Q: What does LDA give for a 2D form of Si (elemental silicon)?
A: The work function is 4.8 eV.

Q: What does RPBE give for BaSrMnWO6 (R-3m, #166) (m/n superlattice, m = 2, n = 2) (remark: doubtful: it includes the strain energy of another functional's geometry)?
A: The formation energy is -2.3 eV/atom.

Q: What does WC give for BaSrMn2O6 (barium strontium manganese oxide) (P-6m2, #187) (m/n superlattice, m = 1, n = 1)?
A: The net magnetic moment is 0.6 μB/atom.

Task: estimate the r2SCAN result for Au2CuIn intermetallic (Pmmm, #47).
Answer: density 13.95 g/cm³, mean distance to the nearest neighbour 2.849 Å, lattice constant a 3.860 Å, lattice constant b 4.191 Å, lattice constant c 4.211 Å and mean distance from Au to its 12 nearest neighbours 2.892 Å

Q: What does r2SCAN give for Ti2TaNbRu4 intermetallic (P4/mmm, #123)?
A: The formation energy is -0.6 eV/atom.

Q: What does PET-OMat-S (machine-learned potential) give for SnCdSeS (R-3m, #166) (m/n superlattice, m = 2, n = 2)?
A: The bulk modulus is 56 GPa.

Task: estimate the rev-vdW-DF2 result for a sheet of GeSb2S4 (two layers, turned 180°, S over a deeper S).
Answer: density of states within about 0.2 eV of the Fermi level 0.127 states/eV per atom and binding energy of the two layers 0.318 J/m²

Task: estimate the Stillinger-Weber (force field) result for Hg2SeS (P3m1, #156).
Answer: bulk modulus 59 GPa